Relaxed structures from a DFT study of Mn on Ge's site at the 90° Shockley partial in Ge (Fd-3m)

They can include metastable forms and reference structures, such as a clean host or a free molecule. Learned potentials proposed many of the starting structures, and made any amorphous part.

The defect in the dipole's cell (Ge575Mn, charge -1, net moment 4 μB), relaxed in r2SCAN:
576
Lattice="19.6666 -19.7399 -0.006 21.9507 19.7399 -0.0039 0 0 16.0607" pbc="T T T"
Ge 17.176 -13.565 0.041
Ge 24.103 -13.561 0.038
Ge 19.489 -12.742 0.033
Ge 26.37 -12.692 0.029
Ge 12.453 -10.283 0.03
Ge 14.793 -9.449 -0.005
Ge 10.13 -6.039 0.047
Ge 32.067 6.054 0.047
Ge 34.403 6.951 0.042
Ge 27.414 9.457 -0.004
Ge 29.754 10.292 0.028
Ge 15.816 12.72 0.006
Ge 22.705 12.747 0.031
Ge 18.087 13.578 0.027
Ge 25.018 13.567 0.043
Ge 21.932 -16.857 0.093
Ge 17.273 -16.028 0.08
Ge 7.798 -6.943 0.051
Ge 10.119 -3.516 0.069
Ge 33.161 -2.994 0.073
Ge 5.269 -2.869 0.109
Ge 36.913 2.873 0.085
Ge 9.04 3.027 0.115
Ge 32.074 3.534 0.065
Ge 4.536 3.726 0.097
Ge 17.974 16.033 0.069
Ge 24.912 16.029 0.084
Ge 20.249 16.868 0.081
Ge 39.565 -0.414 0.151
Ge 2.578 0.422 0.191
Ge 37.176 0.403 0.177
Ge 4.934 -0.409 0.263
Ge 32.699 -0.617 0.543
Ge 9.489 0.649 0.546
Ge 30.34 -0.655 1.55
Ge 11.866 0.667 1.491
Ge 16.455 -0.414 1.766
Ge 18.819 0.412 1.831
Ge 25.731 0.425 1.811
Ge 29.777 -10.228 1.939
Ge 32.087 -7.092 1.937
Ge 25.227 -6.993 1.946
Ge 20.663 -6.164 1.946
Ge 27.527 -6.19 1.924
Ge 27.586 -3.752 1.893
Ge 20.774 -3.702 1.907
Ge 13.731 -3.627 1.898
Ge 29.895 -3.041 1.877
Ge 16.136 -2.863 1.893
Ge 23.105 -2.862 1.901
Ge 23.384 -0.407 1.851
Ge 19.105 2.864 1.891
Ge 26.071 2.874 1.907
Ge 12.309 3.049 1.863
Ge 28.472 3.647 1.918
Ge 21.439 3.707 1.904
Ge 14.623 3.755 1.878
Ge 14.679 6.194 1.919
Ge 21.546 6.17 1.942
Ge 16.979 7.003 1.939
Ge 10.121 7.099 1.938
Ge 12.433 10.234 1.945
Ge 20.658 -13.565 2.046
Ge 15.992 -12.746 2.044
Ge 22.952 -12.735 2.038
Ge 15.969 -10.273 2.007
Ge 22.915 -10.279 1.994
Ge 18.298 -9.455 1.995
Ge 11.288 -9.42 2.039
Ge 25.206 -9.438 1.983
Ge 18.333 -6.99 1.953
Ge 11.303 -6.91 2.042
Ge 34.354 -6.235 2.026
Ge 13.663 -6.113 1.957
Ge 28.542 6.13 1.968
Ge 7.85 6.254 2.048
Ge 30.902 6.929 2.042
Ge 23.877 6.995 1.954
Ge 30.917 9.437 2.041
Ge 16.994 9.451 1.974
Ge 23.907 9.461 1.993
Ge 19.287 10.289 1.989
Ge 26.236 10.28 2.008
Ge 19.241 12.746 2.028
Ge 26.209 12.754 2.044
Ge 21.536 13.574 2.042
Ge 18.47 -16.851 2.093
Ge 20.763 -16.023 2.09
Ge 13.666 -13.587 2.059
Ge 6.584 -6.143 2.063
Ge 34.284 -3.801 2.074
Ge 6.503 -3.669 2.102
Ge 36.509 -2.881 2.094
Ge 8.824 -2.767 2.115
Ge 33.376 2.778 2.106
Ge 5.687 2.895 2.115
Ge 35.695 3.678 2.087
Ge 7.909 3.823 2.11
Ge 21.422 16.032 2.083
Ge 23.716 16.857 2.096
Ge 1.446 -0.419 2.18
Ge 40.701 0.421 2.156
Ge 36.144 -0.428 2.261
Ge 6.05 0.444 2.291
Ge 8.43 -0.325 2.482
Ge 33.765 0.336 2.478
Ge 12.934 -0.31 3.575
Ge 29.282 0.317 3.623
Ge 26.883 -0.416 3.776
Ge 15.335 0.425 3.75
Ge 28.63 -9.445 3.949
Ge 28.632 -7.027 3.935
Ge 30.947 -6.322 3.933
Ge 24.117 -6.148 3.948
Ge 30.947 -3.92 3.904
Ge 17.283 -3.698 3.909
Ge 24.221 -3.689 3.911
Ge 19.643 -2.874 3.911
Ge 26.539 -2.864 3.89
Ge 12.56 -2.759 3.897
Ge 19.927 -0.419 3.854
Ge 22.277 0.428 3.865
Ge 29.65 2.772 3.91
Ge 15.674 2.872 3.878
Ge 22.567 2.883 3.913
Ge 17.994 3.696 3.901
Ge 24.927 3.708 3.921
Ge 11.259 3.931 3.897
Ge 18.094 6.155 3.94
Ge 11.263 6.333 3.933
Ge 13.579 7.035 3.933
Ge 19.495 -12.737 4.048
Ge 26.371 -12.691 4.043
Ge 12.454 -10.28 4.046
Ge 19.463 -10.275 4.007
Ge 26.34 -10.257 3.995
Ge 14.793 -9.447 4.011
Ge 21.774 -9.447 3.997
Ge 14.824 -6.963 3.97
Ge 21.806 -6.987 3.958
Ge 17.178 -6.164 3.956
Ge 25.029 6.175 3.962
Ge 20.405 6.994 3.954
Ge 27.382 6.977 3.979
Ge 13.579 9.453 3.953
Ge 20.432 9.456 3.992
Ge 27.412 9.461 4.015
Ge 15.868 10.269 3.99
Ge 22.743 10.283 4.005
Ge 29.75 10.299 4.045
Ge 15.831 12.705 4.034
Ge 22.705 12.746 4.043
Ge 18.099 13.572 4.046
Ge 21.933 -16.856 4.105
Ge 17.286 -16.02 4.096
Ge 17.183 -13.559 4.057
Ge 24.104 -13.56 4.052
Ge 7.796 -6.938 4.067
Ge 10.13 -6.037 4.062
Ge 10.118 -3.515 4.084
Ge 33.169 -3.017 4.109
Ge 5.269 -2.869 4.121
Ge 36.93 2.88 4.107
Ge 9.04 3.027 4.13
Ge 32.091 3.53 4.079
Ge 4.536 3.727 4.11
Ge 32.075 6.053 4.059
Ge 34.408 6.955 4.059
Ge 25.018 13.567 4.056
Ge 17.995 16.025 4.096
Ge 24.912 16.029 4.097
Ge 20.266 16.866 4.104
Ge 39.621 -0.412 4.189
Ge 2.576 0.421 4.193
Ge 37.266 0.419 4.241
Ge 4.933 -0.409 4.268
Ge 32.724 -0.641 4.559
Ge 9.486 0.649 4.562
Ge 30.362 -0.655 5.55
Ge 11.863 0.666 5.506
Ge 16.454 -0.413 5.787
Ge 25.781 0.42 5.814
Ge 27.533 -6.184 5.938
Ge 20.78 -3.699 5.922
Ge 27.595 -3.744 5.904
Ge 13.73 -3.626 5.914
Ge 29.908 -3.038 5.893
Ge 16.135 -2.862 5.911
Ge 23.113 -2.857 5.915
Ge 23.416 -0.405 5.86
Ge 18.816 0.415 5.856
Ge 19.103 2.868 5.91
Ge 26.084 2.871 5.92
Ge 12.308 3.047 5.879
Ge 28.487 3.637 5.929
Ge 21.437 3.708 5.926
Ge 14.621 3.754 5.894
Ge 14.679 6.193 5.936
Ge 15.972 -10.27 6.022
Ge 22.919 -10.275 6.009
Ge 29.777 -10.226 5.954
Ge 18.301 -9.453 6.01
Ge 25.21 -9.433 5.998
Ge 32.088 -7.087 5.952
Ge 18.336 -6.987 5.968
Ge 25.233 -6.988 5.96
Ge 20.667 -6.161 5.961
Ge 34.36 -6.244 6.045
Ge 13.663 -6.111 5.973
Ge 28.549 6.124 5.979
Ge 21.544 6.171 5.961
Ge 16.981 6.995 5.953
Ge 23.875 6.997 5.975
Ge 10.12 7.1 5.953
Ge 17 9.439 5.99
Ge 23.905 9.464 6.012
Ge 12.433 10.238 5.958
Ge 19.29 10.285 6.005
Ge 26.235 10.282 6.027
Ge 19.249 12.74 6.047
Ge 18.482 -16.846 6.111
Ge 20.771 -16.017 6.106
Ge 13.671 -13.585 6.075
Ge 20.664 -13.56 6.062
Ge 15.996 -12.743 6.06
Ge 22.956 -12.731 6.053
Ge 11.289 -9.417 6.055
Ge 11.303 -6.908 6.057
Ge 6.582 -6.141 6.08
Ge 34.298 -3.812 6.105
Ge 6.5 -3.666 6.117
Ge 36.521 -2.884 6.111
Ge 8.822 -2.766 6.13
Ge 33.386 2.775 6.121
Ge 5.684 2.895 6.13
Ge 35.704 3.68 6.105
Ge 7.907 3.823 6.125
Ge 7.849 6.255 6.063
Ge 30.906 6.931 6.053
Ge 30.918 9.439 6.051
Ge 26.207 12.756 6.061
Ge 21.543 13.57 6.058
Ge 21.433 16.027 6.103
Ge 23.725 16.856 6.114
Ge 1.479 -0.418 6.198
Ge 40.757 0.431 6.18
Ge 36.169 -0.428 6.278
Ge 6.04 0.442 6.306
Ge 8.423 -0.324 6.496
Ge 33.787 0.331 6.487
Ge 12.93 -0.311 7.591
Ge 29.332 0.319 7.655
Ge 26.923 -0.417 7.792
Ge 15.329 0.426 7.766
Ge 28.638 -7.023 7.949
Ge 30.952 -6.313 7.95
Ge 30.963 -3.909 7.924
Ge 17.287 -3.695 7.924
Ge 24.229 -3.685 7.924
Ge 19.649 -2.871 7.926
Ge 26.549 -2.861 7.905
Ge 12.558 -2.76 7.912
Ge 19.948 -0.418 7.869
Ge 22.311 0.425 7.881
Ge 29.671 2.778 7.926
Ge 15.671 2.871 7.894
Ge 22.577 2.881 7.929
Ge 17.99 3.698 7.92
Ge 24.94 3.701 7.938
Ge 11.257 3.931 7.911
Ge 11.262 6.333 7.948
Ge 13.576 7.038 7.948
Ge 19.466 -10.271 8.022
Ge 26.342 -10.255 8.01
Ge 14.797 -9.444 8.026
Ge 21.777 -9.444 8.012
Ge 28.632 -9.442 7.964
Ge 14.827 -6.96 7.984
Ge 21.81 -6.983 7.972
Ge 17.182 -6.162 7.971
Ge 24.12 -6.145 7.963
Ge 18.091 6.158 7.96
Ge 25.035 6.17 7.977
Ge 20.402 6.996 7.972
Ge 27.389 6.969 7.994
Ge 13.577 9.457 7.969
Ge 20.431 9.457 8.011
Ge 27.414 9.456 8.029
Ge 15.871 10.258 8.002
Ge 22.742 10.285 8.024
Ge 15.838 12.688 8.047
Ge 21.933 -16.855 8.124
Ge 17.293 -16.015 8.111
Ge 17.19 -13.554 8.072
Ge 24.104 -13.559 8.068
Ge 19.5 -12.733 8.063
Ge 26.371 -12.69 8.059
Ge 12.457 -10.276 8.06
Ge 7.796 -6.94 8.081
Ge 10.129 -6.037 8.077
Ge 10.117 -3.515 8.099
Ge 33.191 -3.019 8.135
Ge 5.269 -2.868 8.14
Ge 36.941 2.883 8.124
Ge 9.038 3.028 8.145
Ge 32.106 3.547 8.091
Ge 4.536 3.728 8.127
Ge 32.08 6.062 8.068
Ge 34.414 6.961 8.074
Ge 29.752 10.297 8.059
Ge 22.706 12.747 8.064
Ge 18.102 13.567 8.059
Ge 25.018 13.569 8.075
Ge 17.998 16.018 8.116
Ge 24.913 16.03 8.117
Ge 20.268 16.863 8.117
Ge 39.652 -0.411 8.186
Ge 2.577 0.422 8.223
Ge 37.318 0.425 8.237
Ge 4.933 -0.408 8.293
Ge 32.814 -0.632 8.6
Ge 9.482 0.649 8.577
Ge 11.86 0.667 9.522
Ge 30.44 -0.669 9.578
Ge 16.453 -0.413 9.797
Ge 25.833 0.412 9.845
Ge 20.787 -3.696 9.937
Ge 27.603 -3.747 9.915
Ge 13.731 -3.626 9.928
Ge 29.916 -3.043 9.92
Ge 16.135 -2.862 9.924
Ge 23.123 -2.856 9.931
Ge 23.449 -0.407 9.884
Ge 18.816 0.414 9.863
Ge 19.104 2.867 9.923
Ge 26.102 2.868 9.939
Ge 12.306 3.048 9.894
Ge 21.439 3.709 9.937
Ge 14.62 3.755 9.909
Ge 15.978 -10.262 10.037
Ge 22.918 -10.277 10.024
Ge 29.775 -10.227 9.969
Ge 18.306 -9.447 10.025
Ge 25.209 -9.435 10.013
Ge 32.084 -7.082 9.974
Ge 18.341 -6.983 9.983
Ge 25.233 -6.989 9.974
Ge 20.671 -6.158 9.975
Ge 27.533 -6.186 9.952
Ge 13.664 -6.111 9.987
Ge 28.505 3.628 9.951
Ge 28.556 6.118 9.996
Ge 14.678 6.195 9.951
Ge 21.545 6.171 9.975
Ge 16.978 7 9.973
Ge 23.876 6.996 9.987
Ge 10.119 7.1 9.967
Ge 16.996 9.446 10.013
Ge 23.906 9.462 10.026
Ge 12.428 10.243 9.975
Ge 19.287 10.288 10.023
Ge 26.236 10.281 10.04
Ge 18.475 -16.85 10.13
Ge 20.766 -16.02 10.124
Ge 13.683 -13.573 10.089
Ge 20.661 -13.563 10.078
Ge 16.003 -12.733 10.073
Ge 22.954 -12.733 10.07
Ge 11.29 -9.416 10.069
Ge 11.303 -6.907 10.072
Ge 34.366 -6.262 10.051
Ge 6.583 -6.143 10.096
Ge 34.282 -3.847 10.137
Ge 6.502 -3.668 10.134
Ge 36.501 -2.89 10.113
Ge 8.822 -2.767 10.147
Ge 33.422 2.752 10.092
Ge 5.685 2.895 10.147
Ge 35.707 3.698 10.114
Ge 7.907 3.823 10.141
Ge 7.849 6.254 10.078
Ge 30.91 6.932 10.065
Ge 30.92 9.438 10.065
Ge 19.244 12.744 10.067
Ge 26.209 12.755 10.077
Ge 21.538 13.573 10.076
Ge 21.428 16.031 10.122
Ge 23.721 16.858 10.133
Ge 1.46 -0.417 10.226
Ge 36.213 -0.424 10.238
Ge 40.726 0.424 10.212
Ge 6.044 0.443 10.326
Ge 8.425 -0.325 10.514
Ge 33.891 0.331 10.541
Ge 12.93 -0.31 11.604
Ge 29.44 0.292 11.726
Ge 26.984 -0.447 11.825
Ge 15.331 0.426 11.779
Ge 30.988 -3.896 11.949
Ge 17.287 -3.696 11.938
Ge 24.233 -3.689 11.94
Ge 19.648 -2.872 11.938
Ge 26.561 -2.882 11.927
Ge 12.559 -2.76 11.927
Ge 19.939 -0.418 11.876
Ge 22.296 0.426 11.88
Ge 29.702 2.768 11.946
Ge 15.672 2.872 11.908
Ge 22.576 2.881 11.94
Ge 17.991 3.698 11.933
Ge 24.938 3.703 11.945
Ge 11.257 3.932 11.927
Ge 19.463 -10.275 12.037
Ge 26.338 -10.259 12.026
Ge 14.797 -9.443 12.04
Ge 21.775 -9.448 12.027
Ge 28.626 -9.445 11.978
Ge 14.827 -6.96 12
Ge 21.81 -6.986 11.987
Ge 28.63 -7.027 11.964
Ge 30.935 -6.299 11.967
Ge 17.182 -6.162 11.985
Ge 24.122 -6.15 11.979
Ge 18.092 6.157 11.975
Ge 25.035 6.171 11.989
Ge 11.261 6.334 11.963
Ge 13.576 7.038 11.962
Ge 20.403 6.996 11.987
Ge 27.389 6.971 12.003
Ge 13.576 9.457 11.982
Ge 20.43 9.457 12.026
Ge 27.415 9.457 12.042
Ge 15.866 10.271 12.027
Ge 22.742 10.284 12.038
Ge 21.931 -16.857 12.14
Ge 17.277 -16.024 12.129
Ge 17.182 -13.561 12.088
Ge 24.102 -13.561 12.084
Ge 19.494 -12.738 12.08
Ge 26.369 -12.693 12.074
Ge 12.459 -10.274 12.075
Ge 7.797 -6.942 12.098
Ge 10.13 -6.038 12.092
Ge 10.118 -3.516 12.115
Ge 33.16 -2.851 12.052
Ge 36.922 2.87 12.135
Ge 32.134 3.543 12.075
Ge 4.535 3.726 12.143
Ge 32.087 6.058 12.075
Ge 34.414 6.965 12.084
Ge 29.753 10.294 12.074
Ge 15.825 12.704 12.075
Ge 22.705 12.747 12.078
Ge 18.091 13.577 12.077
Ge 25.018 13.568 12.089
Ge 17.983 16.032 12.123
Ge 24.912 16.029 12.132
Ge 20.257 16.866 12.136
Ge 5.269 -2.869 12.156
Ge 39.605 -0.413 12.231
Ge 2.576 0.421 12.24
Ge 9.039 3.028 12.16
Ge 4.933 -0.409 12.309
Ge 37.241 0.402 12.275
Mn 32.404 -0.481 12.381
Ge 9.485 0.649 12.593
Ge 11.863 0.667 13.537
Ge 30.384 -0.645 13.83
Ge 16.453 -0.414 13.811
Ge 25.796 0.413 13.825
Ge 27.594 -3.769 13.947
Ge 20.781 -3.701 13.949
Ge 13.731 -3.627 13.943
Ge 29.892 -3.039 13.938
Ge 16.135 -2.862 13.939
Ge 23.117 -2.861 13.942
Ge 23.423 -0.409 13.875
Ge 18.816 0.414 13.876
Ge 19.104 2.866 13.937
Ge 26.094 2.866 13.944
Ge 12.308 3.048 13.909
Ge 28.497 3.634 13.947
Ge 21.438 3.708 13.949
Ge 14.621 3.755 13.924
Ge 22.914 -10.282 14.04
Ge 29.774 -10.226 13.983
Ge 18.299 -9.455 14.04
Ge 25.204 -9.442 14.03
Ge 32.078 -7.087 13.975
Ge 18.336 -6.989 13.998
Ge 25.225 -6.999 13.993
Ge 20.667 -6.164 13.99
Ge 27.523 -6.201 13.973
Ge 13.663 -6.112 14.002
Ge 28.553 6.121 14.005
Ge 14.678 6.195 13.965
Ge 21.545 6.171 13.989
Ge 16.979 6.999 13.988
Ge 23.876 6.996 14
Ge 10.119 7.1 13.983
Ge 16.996 9.445 14.027
Ge 23.906 9.463 14.04
Ge 12.429 10.239 13.987
Ge 19.286 10.29 14.037
Ge 18.472 -16.85 14.143
Ge 20.763 -16.022 14.139
Ge 13.662 -13.591 14.101
Ge 20.659 -13.565 14.093
Ge 15.988 -12.748 14.089
Ge 22.951 -12.736 14.085
Ge 15.969 -10.273 14.052
Ge 11.289 -9.419 14.084
Ge 11.303 -6.909 14.088
Ge 34.333 -6.203 14.063
Ge 6.584 -6.144 14.11
Ge 34.236 -3.761 14.059
Ge 6.503 -3.669 14.149
Ge 36.478 -2.878 14.125
Ge 35.684 3.671 14.129
Ge 7.849 6.254 14.093
Ge 30.912 6.921 14.077
Ge 30.921 9.432 14.082
Ge 26.236 10.281 14.054
Ge 19.242 12.747 14.078
Ge 26.209 12.754 14.091
Ge 21.537 13.572 14.091
Ge 21.425 16.029 14.134
Ge 23.718 16.856 14.147
Ge 8.823 -2.767 14.162
Ge 1.46 -0.419 14.241
Ge 40.726 0.426 14.224
Ge 33.354 2.785 14.151
Ge 5.686 2.894 14.162
Ge 7.908 3.823 14.156
Ge 36 -0.44 14.251
Ge 6.045 0.443 14.34
Ge 33.527 0.32 14.424
Ge 8.427 -0.325 14.529
Ge 12.932 -0.311 15.62
Ge 29.183 0.33 15.737
Ge 15.332 0.425 15.794
Ge 26.53 -2.88 15.939
Ge 12.56 -2.76 15.942
Ge 19.939 -0.42 15.888
Ge 26.825 -0.428 15.853
Ge 22.297 0.424 15.891
Ge 15.673 2.871 15.923
Ge 17.992 3.696 15.948
Ge 11.259 3.933 15.942
Ge 26.339 -10.259 16.041
Ge 21.77 -9.452 16.043
Ge 28.629 -9.448 15.996
Ge 14.825 -6.964 16.015
Ge 21.802 -6.991 16.004
Ge 28.633 -7.03 15.983
Ge 30.948 -6.326 15.982
Ge 17.179 -6.165 16
Ge 24.111 -6.154 15.995
Ge 30.946 -3.927 15.956
Ge 17.285 -3.698 15.952
Ge 24.214 -3.696 15.959
Ge 19.647 -2.874 15.952
Ge 29.631 2.775 15.969
Ge 22.574 2.88 15.952
Ge 24.936 3.703 15.955
Ge 18.093 6.156 15.989
Ge 25.034 6.171 16.002
Ge 11.262 6.334 15.978
Ge 13.578 7.038 15.977
Ge 20.403 6.996 16
Ge 27.388 6.972 16.017
Ge 13.576 9.457 15.995
Ge 20.431 9.457 16.039
Ge 15.861 10.281 16.032
Ge 19.459 -10.28 16.053
Ge 22.743 10.284 16.052
